Computed values

Task: estimate the r2SCAN on HSE06 geometries result for the V$_{O}$–Si$_{Hf}$ pair in baddeleyite-type hafnium(IV) oxide (charge -1, spin 1/2, on the O site with 3 Hf at a mean 2.08 Å, about C1 symmetry, nucleus: O with 1 Si at 1.70 Å and 2 Hf at 2.08 to 2.19 Å, 1.7 Å from the atom with the most spin).
Answer: quadrupolar coupling constant χ of oxygen-17 -2.94 MHz and N↑ − N↓ in the atom's Voronoi cell 0.041 electrons

Q: What does r2SCAN on HSE06 geometries give for As on Si's site next to interstitial F in alpha-quartz SiO2 [P3221] (charge -1, spin 1/2, about C1 symmetry, nucleus: O with 1 Si at 1.59 Å and 1 As at 1.85 Å, 1.85 Å from the atom with the most spin) (remark: this charge is never the stable one; the sign means little, as η is near 1)?
A: The quadrupolar coupling constant χ of oxygen-17 is -5.33 MHz.